formula	space group	case	functional	remark	result
gaseous NbO(OH)	-	name: hydroxooxoniobium	ωB97M-V//ωB97X-D3(BJ)	a ground state's spin is unsure; spin-contaminated	energy change of the anion on relaxation from the neutral geometry -0.13 eV
amorphous Al$_2$O$_3$ with 7.2 OH groups/nm²	-	C atom (bonded to 3 H and N; one of 2 alike) of intact adsorbed SiMe3(NMe2), at a coverage of 0.90/nm²	PBEsol ΔSCF on r2SCAN+rVV10 geometries	not checked against measurements; one small patch, and a learned potential made the glass; the surface is metastable, as it has a lower form	ΔE$_B$(C 1s) relative to C bound to one N and 3 H in gaseous (CH3)3SiN(CH3)2 -0.04 eV
amorphous indium-gallium oxide (1:2 In:Ga)	-	O atom (bonded to 2 In and 1 Ga; 3.54 Å from the defect) at interstitial H (charge -1; as H on metal; nearest metals Ga at 1.8 Å, In at 1.9 Å, In at 2.7 Å, Ga at 2.9 Å and Ga at 3.4 Å)	HSE06 on r2SCAN geometries	such values missed their lab check; a learned potential made the glass; usually not the lowest form at this charge	¹⁷O QCC (C_Q) 5.78 MHz
I-loss channel forming PbI$_2$⁻ in DEA to gaseous PbI$_3$	-	-	PBE0-D3(BJ)//ωB97X-D3(BJ)	not checked against measurements	thermodynamic energy threshold E$_{thr}$ at 0 K -1.22 eV
gaseous Al(tBu)3	-	from the crystal with space group P21/c, 8 formula units per primitive cell, an ordered model of a disordered crystal	rev-vdW-DF2	-	permanent electric dipole moment (μ) 0.14 D; average length of the Al–C bonds 2.017 Å
H atom in an interstitial position near the boundary between nitrided SiO$_2$ and 4H-SiC polar faces	-	1.0 Å into the amorphous SiO2 from interface 2, the C face, (000-1), of 4H-SiC against nitrided SiO2, bonded to 1 O at charge +1, bonded to 1 O at charge -1, Fermi level at the VBM of 4H-SiC, against H2 molecules	r2SCAN	one site in one model; the H stays a proton, with its electrons on the stack's own atoms; not checked against measurements	formation energy, charge state 0 -0.26 eV; formation energy, charge state -1 0.76 eV
gas-phase reaction SiHCl3 + HF → SiFCl3 + H2	-	-	transition-state theory on ωB97M-V//PBE0-D3(BJ)	not checked against measurements; the barrier from the reactants' complex may be much higher	log10 of the rate per molecule in s⁻¹ at a co-reactant partial pressure of 100 Pa and 200 °C -12.3; log10 of the rate per molecule in s⁻¹ at a co-reactant partial pressure of 100 Pa and 300 °C -9.6; log10 of the rate per molecule in s⁻¹ at a co-reactant partial pressure of 100 Pa and 400 °C -7.7
gas-phase reaction e + TaCl$_5$(OH$_2$) → H$_2$O⁺ + TaCl$_5$ + 2e	-	-	ωB97M-V//ωB97X-D3(BJ)	not checked against measurements	thermodynamic energy threshold E$_{thr}$ at 0 K 13.23 eV
a-Ga$_2$O$_3$:H_i	-	-1 charge state, H–Ga bond length 1.54 Å, shortest H···O distance 2.32 Å	r2SCAN	a learned potential made the glass; this method's wavenumbers just missed their lab check	highest harmonic vibrational frequency of H 2039 cm⁻¹; net Bader charge of H -0.36 e
electron-impact ion-pair formation from gas-phase PtCl₃ giving PtCl₂⁺ and Cl⁻	-	-	ωB97M-V//ωB97X-D3(BJ)	not checked against measurements	thermodynamic energy threshold E$_{thr}$ at 0 K 8.81 eV
TiClBr$_2$⁺ formation from gas-phase TiClBr$_3$ (e⁻ + TiClBr$_3$ → TiClBr$_2$⁺ + Br + 2e⁻)	-	-	r2SCAN-D4//ωB97X-D3(BJ)	not checked against measurements	thermodynamic energy threshold E$_{thr}$ at 0 K 11.99 eV
Hf(OEt)4 adsorbed on amorphous SiO2 with 4.1 F per nm²	-	coverage 0.69 per nm², intact	rev-vdW-DF2//r2SCAN+rVV10	not checked against measurements; one small patch, and a learned potential made the glass; counts from the monomer, though the vapour can be largely dimers; the surface is metastable, as it has a lower form	E$_{ad}$ (negative values indicate attraction to the surface) -1.08 eV
tungsten disilicide	I4/mmm	$\mathrm{Cu_{i}}$ diffusion	optB86b-vdW on r2SCAN geometries	not checked against measurements; may not be converged with the cell's size	solution energy at the highest saddle point, relative to bulk Cu 6.36 eV
a 5-layer stack of BN in Ab Ba Ac Ca Ac stacking	-	sites lettered from the bottom, anions in capitals	LDA	not checked against measurements	out-of-plane distance between the interfacial atomic planes of layers 1 and 2 from the bottom 3.247 Å; out-of-plane distance between the interfacial atomic planes of layers 2 and 3 from the bottom 3.228 Å; out-of-plane distance between the interfacial atomic planes of layers 3 and 4 from the bottom 3.253 Å; out-of-plane distance between the interfacial atomic planes of layers 4 and 5 from the bottom 3.246 Å
single Ni atom adsorbed on monolayer MoSe$_2$	-	unreacted adsorbed state	HSE06+D3(BJ)//r2SCAN+rVV10	the same calculation in r2SCAN+rVV10 missed its lab check	binding energy relative to the free atom (positive = bound) 2.12 eV
clean W(110)	-	reaction [C2H3O2]* + Zr(NMe2)4 → NMe2* + [C2H3O2]Zr(NMe2)3* (Zr(NMe2)4 = tetrakis(dimethylamido)zirconium) at a full inhibitor layer of acetic acid (bound by AcOH → C2H3O2* + ½ H2; 7.4 per nm²), less one molecule per cell,, 1.48 nm² supercell, gas pressure 10 Pa	transition-state theory on r2SCAN+rVV10	not checked against measurements; from a constrained structure, not a true saddle; the final products' energy is unknown; with estimated vibrations	common logarithm of the net per-site reaction rate in s⁻¹ at 150 °C, competition from other reactions ignored -57.8; common logarithm of the net per-site reaction rate in s⁻¹ at 250 °C, competition from other reactions ignored -48.1; common logarithm of the net per-site reaction rate in s⁻¹ at 350 °C, competition from other reactions ignored -41.5
monoclinic hafnia	P2$_1$/c	carbon-on-oxygen substitution, O site with Hf coordination number 3 and average bond distance 2.08 Å, supercell moment 1 μB for charge +1, 0 μB for charge 0, metastable atomic arrangement for charge 0	HISS	it has rearranged away from the named sites; one charge is never the lowest (negative U); such values missed their lab check	E$_{em}$^vert (e⁻ capture, initial q = +1) 0.99 eV; vertical optical ionization energy, electron to the conduction band, initial charge state 0 4.03 eV
silicon-I	-	substitutional sodium impurity	HSE06	-	shortest Na–Si bond length, q = -2 2.67 Å; distance of the Na atom from the lattice site, charge -2 1.07 Å
GaF$_3$(01-12) (6-fold coordinated site)	-	ligand transfer F* + AlCl(CH3)2 → Cl* + AlF(CH3)2, which hands Cl to a top Ga atom (originally bonded to 6 F), periodic surface cell, 2.01 nm² in area	ωB97M-V//r2SCAN+rVV10	r2SCAN+rVV10 missed its lab check on barriers; a higher saddle may lie on the way; a lower path may exist	activation energy referenced to the starting configuration of the path 0.96 eV; E$_{TS}$ relative to the separated reactants -1.30 eV; reverse barrier from the adsorbed products 1.74 eV; overall activation energy with desorption included, taken as the largest climb from any state to a later one 2.57 eV
aqueous-phase Ge–H bond cleavage by H2O in a GeH(GeH$_3$)$_2$–H cluster representing germanium	-	direct reaction in pure water with 2 more waters included explicitly, no intermediate adduct	ωB97M-V/SMD//B3LYP-D4	this method missed its lab check; ωB97M-V's barriers for Ge and SiGe are far above those from measured etch rates	gas-phase electronic component of the free-energy barrier at 25 °C 308.3 kJ/mol; solvation contribution to the Gibbs free energy of activation (implicit solvent, 25 °C) -142.0 kJ/mol; ΔZPE‡ at 25 °C 2.5 kJ/mol; ΔH$_{therm}$ contribution to ΔG‡(25 °C) -3.0 kJ/mol; ΔG‡ − ΔH‡ at 25 °C (entropic term, −TΔS‡) 49.0 kJ/mol
H-transfer step from adsorbed CH$_2$CHCH$_2$O to the Ru(0001) surface, CH$_2$CHCH$_2$O* → CH$_2$CHCHO* + H*	-	-	optB88-vdW//rev-vdW-DF2	the same calculation in rev-vdW-DF2 missed its lab check	E$_{TS}$ − E$_{IS}$, with the adsorbed reactant as initial state 0.49 eV
amorphous oxide with a metal composition of In:Ga:Zn = 10:1:1	-	In atom (bonded to 5 O and 1 H; to 5 O without the defect; 1.97 Å from the defect) at interstitial H (charge -1; as H on metal; nearest metals Zn at 1.8 Å, In at 2.0 Å, In at 2.1 Å, Zn at 3.2 Å and In at 3.3 Å)	LAK on r2SCAN geometries	such values missed their lab check, which had only other elements; a learned potential made the glass; usually not the lowest form at this charge	¹¹⁵In nuclear quadrupole coupling constant (C_Q) 221 MHz
the reaction Ta(NH2)Br2* → Ta(NH)Br2* + H* on N-terminated ε-TaN(10-11)	-	-	optB88-vdW//rev-vdW-DF2	the same calculation in rev-vdW-DF2 missed its lab check	E$_{TS}$ − E$_{IS}$, with the adsorbed reactant as initial state 0.94 eV
CaCu$_5$	P6/mmm	r2SCAN-optimized geometry	HSE06 + Boltzmann transport with a constant mean free path	not checked against measurements	orbital MR (B ⊥ I, Bλ = 100 T nm, three-axis average) 3.0 %; orbital MR (B ⊥ I, Bλ = 1000 T nm, three-axis average) 54 %; longitudinal orbital magnetoresistance Δρ/ρ at Bℓ = 100 T nm, averaged over three axes 1.4 %; longitudinal orbital magnetoresistance Δρ/ρ at Bℓ = 1000 T nm, averaged over three axes 22 %